Simulation summary

r2SCAN gives orthorhombic Ti4Si3Ge (space group Pmmm) (remark: doubtful: it includes the strain energy of another functional's geometry) a ΔE vs. Fmmm order of -2.816 meV atom⁻¹. r2SCAN+SOC predicts that rhombohedral B13Ge2 (space group R-3m) has a calculated band gap E_g of 0.00 eV. PBEsol predicts that t-zirconium dioxide (external pressure of 1.5 GPa) has a lowest ω_opt(Γ) (< 0 if imaginary) of 127.9 cm^-1, a mean clamped-ion dielectric constant of 5.604, a directionally averaged long-wavelength refractive index of 2.367 and an optical anisotropy Δn (n_e − n_o) of -0.121. Measurements on ZrO2 (baddeleyite, P21/c) at ambient pressure find a size of the birefringence of 0.07 (single crystal, at 589 nm). Measurements on ZrO2 (tetragonal, P42/nmc) find a refractive index of 2.05 (film, visible region, approximate). Measurements on ZrO2 (tetragonal, P42/nmc) at ambient pressure find an electronic permittivity of 4.9 (orientation average). PBEsol predicts that orthorhombic MoAl (space group Cmmm) ([100] axis strained uniaxially by +1.5%) has an electronic DOS in a window of about ±0.2 eV centered on the Fermi energy of 0.592 states/eV per atom and a uniaxial stress σ (positive in tension) of 2.799 GPa. r2SCAN predicts that tetragonal Ba3ZrTi2O9 (space group P4/mmm) has a calculated minimum direct band gap of 2.335 eV. EAM (force field) gives CuFeCoAu (space group Pmm2) (+1.6% biaxial strain in the (001) plane, other dimensions held) an elastic strain energy of 6.450 meV atom⁻¹ and a mean in-plane stress σ_∥ (positive = tensile) of 4.921 GPa. PBEsol predicts that LaYHf2O7 (space group Imma) has a cell length a of 7.448 Å, a cell length b of 7.450 Å, a c lattice constant of 10.55 Å, a D_calc of 7.904 g cm⁻³, a mean distance to the closest neighbouring atom of 2.118 Å and a smallest first-neighbour distance of oxygen of 2.061 Å. LDA predicts that spinel CdY2Se4 (space group Fd-3m) has a calculated band gap E_g of 0.47 eV. HSE06@PBE gives Mo2SSe3 (space group P-6m2) (+1.5% biaxial strain in the (0001) plane, other dimensions held) a calculated band gap E_g of 0.83 eV. r2SCAN predicts that orthorhombic LuNiC2 (space group Amm2) has an electronic DOS in a window of about ±0.2 eV centered on the Fermi energy of 0.237 states/eV per atom and a mean Fermi speed of 4.376 10⁵ m/s. PBEsol gives orthorhombic InGaAsP (space group Pmm2) a cell length a of 4.051 Å, a cell length b of 4.078 Å, a c lattice constant of 5.801 Å, a D_calc of 5.032 g cm⁻³ and a mean distance to the closest neighbouring atom of 2.450 Å. PBE predicts that tetragonal CaZnO2 (space group P-4m2) has a D_calc of 3.839 g cm⁻³, a mean distance to the closest neighbouring atom of 2.091 Å, a cell length a of 3.583 Å, a c lattice constant of 4.632 Å and a mean Ca-site bond distance (CN = 4) of 2.232 Å.